Computed values

| compound | symmetry | functional | enthalpy of formation [eV atom⁻¹] |
|---|---|---|---|
| AlIn2Se2S2 | C2/m | r2SCAN+D3(BJ) | -0.8 |